| Formula | System | Functional | Remark | Result |
|---|---|---|---|---|
| Ru3Zn gate on amorphous Al2O3 | - | r²SCAN | a learned potential made the glass; this method failed a lab check: effective work function on HfO₂ | Φm,eff 4.345 eV |
| largely disordered PtZr gate on amorphous ZrO2, with 7 O/nm² at the interface | - | r²SCAN | a learned potential made the glass; this method failed its lab check | Φm,eff 3.922 eV |
| YPb3 on diamond(110) | - | r2SCAN with HSE06 band edges | this method failed its lab check | φBn 4.07 eV; φBp 1.22 eV |
| orthorhombic Ba2ZnSb2(010) on top of anti-Ruddlesden-Popper Ca4P2O(001) | - | r2SCAN+rVV10 with HSE06 band edges | - | valence band offset ΔEv (positive if lower in Ca4P2O) 0.94 eV; conduction band offset ΔEc (positive if lower in Ca4P2O) -0.48 eV |
| P21/c ZrO2(110) on Pbcn CaB2O4(101) | - | r2SCAN+rVV10 | - | ideal work of separation 1.27 J/m²; shortest nearest-neighbour distance across the interface 1.37 Å; interfacial dipole energy -0.34 eV |
| bcc Ta(110)/monoclinic As2Te3(201) interface | - | r2SCAN+rVV10 with HSE06 band edges | this method failed a lab check: a barrier's change between two metals on one substrate | φBn 0.24 eV; φBp 0.42 eV |
| La0.5Bi0.5ScO3/PbHfO3 on PbHf0.5Sn0.5O3(001) | - | a dielectric-dependent hybrid with spin–orbit coupling | this method failed a lab check: barrier for electrons | conduction band offset ΔEc (positive if lower in La0.5Bi0.5ScO3) -0.112 eV |
| I4/mcm CuAl2(110) on Cmc21 Cs2S3(110) | - | r2SCAN+rVV10 | - | shortest nearest-neighbour distance across the interface 2.26 Å; interfacial dipole energy 1.15 eV |
| tetragonal HfO2(101) on top of rhombohedral Sb2TeSe2(0001) | - | r2SCAN+rVV10 with HSE06 band edges | - | valence band offset ΔEv (positive if lower in Sb2TeSe2) -3.17 eV; conduction band offset ΔEc (positive if lower in Sb2TeSe2) 2.63 eV |
| P212121 GeF2(100) on I-42m Cu2ZnGeS4(001) | - | r2SCAN+rVV10 with HSE06 band edges | - | valence band offset ΔEv (positive if lower in Cu2ZnGeS4) -2.10 eV; conduction band offset ΔEc (positive if lower in Cu2ZnGeS4) 1.38 eV |
| Fm-3m ScAs(100) on F-43m TmNiSb(100) | - | r2SCAN+rVV10 | this method failed a lab check: work of separation | ideal work of separation 1.72 J/m² |
| Fm-3m HfN(100) on P-1 In4Sn3O12(01-1) | - | r2SCAN+rVV10 | this method failed a lab check: work of separation | ideal work of separation 3.42 J/m² |
| crystalline W3AlC4 gate on amorphous ZrO2, with 4.5 O/nm² at the interface | - | r²SCAN | a learned potential made the glass; this method failed its lab check | Φm,eff 3.941 eV |
| tetragonal AlInAs2(100) [zincblende (110)] on top of orthorhombic InS(010) | - | r2SCAN+rVV10 with HSE06 band edges | - | valence band offset ΔEv (positive if lower in InS) 0.47 eV; conduction band offset ΔEc (positive if lower in InS) -0.02 eV |
| AgMg(110) on VSi-ended A15-structured V3Si(001) | - | r2SCAN+rVV10 | - | ideal work of separation 2.61 J/m²; work of adhesion Wad (at most 2γ_metal) 2.18 J/m²; θc 0 deg; equilibrium interface separation deq 2.31 Å |
| Li(110) on MnP-structured NiSi(111) | - | r2SCAN+rVV10 | this method failed its lab check | ideal work of separation 2.32 J/m²; work of adhesion Wad (at most 2γ_metal) 1.10 J/m²; θc 0 deg |
| Er3Si5/Si(111) interface, with In segregated at the interface | - | r2SCAN with HSE06 band edges | this method failed its lab check; 4f levels left out | φBn 0.65 eV; φBp 0.47 eV |
| Ru(0001) on fluorite-structured PbF2(111) | - | r2SCAN+rVV10 | this method failed a lab check: a work of adhesion's change between two substrates | ideal work of separation 0.90 J/m²; work of adhesion Wad (at most 2γ_metal) 0.90 J/m²; θc 136 deg |
| Al(111) on ζ-Fe2N-structured W2C(111) | - | r2SCAN+rVV10 | this method failed its lab check | ideal work of separation 3.18 J/m²; work of adhesion Wad (at most 2γ_metal) 2.06 J/m²; θc 0 deg |
| CoSi/AlGaN2(000-1) interface | - | r2SCAN with HSE06 band edges | this method failed its lab check | φBn 0.20 eV; φBp 3.98 eV |
| Mg in place of Ga at the interface of NiAl(001) on GaAs(001) | 1.56×10¹⁴ per cm² | HSE06 | the reference site may not be converged; a lone dopant may differ; an idealized interface; the same calculation in r2SCAN failed its lab check on Si and Ge | segregation energy from bulk GaAs -1.11 eV |
| tetragonal CdGeAs2(101) on top of tetragonal ZnSnAs2(101), lattice match 2 | - | r2SCAN+rVV10 with dielectric-dependent hybrid r2SCAN band edges | not checked against measurements | valence band offset ΔEv (positive if lower in ZnSnAs2) -0.05 eV; conduction band offset ΔEc (positive if lower in ZnSnAs2) -0.22 eV |
| P-3m1 Ni2In3(0001) on P31c Si3N4(10-10) | - | r2SCAN+rVV10 with HSE06 band edges | this method failed a lab check: a barrier's change between two metals on one substrate | φBn 3.90 eV; φBp 2.24 eV |
| P42/mnm TiO2(100) on I-42d CaGeN2(110) | - | r2SCAN+rVV10 with HSE06 band edges | - | valence band offset ΔEv (positive if lower in CaGeN2) -2.00 eV; conduction band offset ΔEc (positive if lower in CaGeN2) -2.63 eV |
| rhombohedral Bi2Se3(0001) grown on SiC(110) [F-43m] | - | r2SCAN+rVV10 | - | ideal work of separation 0.66 J/m²; shortest nearest-neighbour distance across the interface 2.03 Å; interfacial dipole energy -0.31 eV |
| CaGe on Ga2AsSb(001) | - | r2SCAN with HSE06 band edges | this method failed its lab check | φBn -0.15 eV; φBp 0.56 eV |
| Ir3Bi on amorphous HfO2 | - | r2SCAN with HSE06 band edges | a learned potential made the glass; doubtful | φBp 3.599 eV |
| orthorhombic NbB(010) grown on tetragonal PtS(101) | - | r2SCAN+rVV10 | this method failed a lab check: work of separation | ideal work of separation 3.71 J/m² |
| P42/nmc ZrO2(101) on Fm-3m Al(111) | - | r2SCAN+rVV10 | this method missed its lab check | bulk static εr of the film material along the surface normal 49.9; high-frequency relative permittivity ε∞ of the film's bulk crystal along the interface normal 5.11 |
| cubic PrN(100) grown on cubic RbH(100) | - | r2SCAN+rVV10 | - | ideal work of separation 0.34 J/m²; shortest nearest-neighbour distance across the interface 2.57 Å; interfacial dipole energy 1.87 eV |
| Pm-3n Mo3Ge(100) on R-3 NiTiO3(10-11) | - | r2SCAN+rVV10 with HSE06 band edges | this method failed a lab check: a barrier's change between two metals on one substrate | φBn 1.10 eV; φBp 3.06 eV |
| VIr3/GaN(0001) interface | - | r2SCAN with HSE06 band edges | this method failed its lab check | φBn 1.44 eV; φBp 1.71 eV |